Within r2SCAN+rVV10 with HSE06 band edges, the O_P defect in CdSnSbP [No. 9] (remark: further charges may be stable) is found to have a transition level ε(1-/1+) measured from the VBM of 0.33 eV and a transition level ε(1-/1+) measured down from the CBM of 0.26 eV.
The (010) surface of BiScO₄ [No. 65] (O-terminated, with BiScO₂ beneath) was studied in DFT-r2SCAN, where its surface energy per unit area equals 0.73 J m⁻².
Within DFT-r2SCAN, the (102) surface of chalcopyrite-type CuPN₂ (N-terminated, with Cu₂P₂N₂ beneath) is found to have an electron work function of 5.52 eV.
Within r2SCAN with HSE06 band edges, Zr on La's site in LaSeF [P63/mmc] (remark: further charges may be stable) is found to have a no-phonon line energy for hole trapping by the defect in charge state 0 of 2.26 eV, a lattice relaxation energy for hole capture by the 0 charge state of 0.60 eV, a mean phonon energy ħω for hole capture at q = 0 of 24 meV, a lower bound on the Huang–Rhys factor S for hole capture in charge state 0 of 24.9, a classical barrier ΔEb for non-radiative hole capture in the 0 charge state of 1.14 eV and a peak emission energy Eem for hole capture at charge 0 (if radiative) of 1.66 eV.
Within r2SCAN+rVV10, a randomly mixed alloy of NbS₀.₅Se₁.₅ [No. 194] is found to have a mixing enthalpy ΔH_mix of 1.8 meV atom⁻¹, a regular-solution interaction parameter of 0.015 eV per shared site, a total spin moment per atom of 0.28 μB per atom, a mass per unit volume of 5.80 g/cm^3 and an excess volume relative to Vegard's law of 0.4 %.
Within r2SCAN with HSE06 band edges, the As_Ti defect in TiAs₂O₇ [No. 15] (remark: further charges may be stable) is found to have a free-to-bound emission linewidth at room temperature (hole capture in charge state -1) of 0.67 eV.
Within DFT-r2SCAN, a single silicon impurity atom in rutile-type RuO₂ (remark: it replaces Ru; with a chemical potential of -1.38 eV for the replaced atom) is found to have an enthalpy of solution from the pure element of -5.57 eV.
MgMnSb₂S₄Br₂ [No. 12] was studied in r2SCAN+rVV10, where its cell volume per atom equals 23.0 A^3/atom.
Within DFT-r2SCAN, the (001) surface of La₅Si₃ [No. 140] (Si-terminated, with 2 La beneath) is found to have an electron work function of 3.88 eV.
The F_S defect in Y₄N₂S₃ [No. 58] (site 4g at 0.3 0.8 0) was studied in DFT-HSE06 (remark: further charges may be stable), where its transition level ε(0/1+) measured from the VBM equals 2.07 eV and its transition level ε(0/1+) measured down from the CBM equals 0.05 eV.
The (101) surface of RhSb [No. 62] (Sb-terminated, with Rh₂Sb beneath) was studied in DFT-r2SCAN, where its Sb surface-atom displacement along the outward normal, referenced to the slab center equals -0.09 Å.
Within DD-RSH-CAM, the Hᵢ defect in orthorhombic Sc₂Mo₃O₁₂ is found to have a transition level ε(0/1+) measured from the VBM of 5.22 eV, a transition level ε(0/1+) measured down from the CBM of 2.17 eV, a transition level ε(1-/0) measured from the VBM of 7.26 eV and a transition level ε(1-/0) measured down from the CBM of 0.13 eV.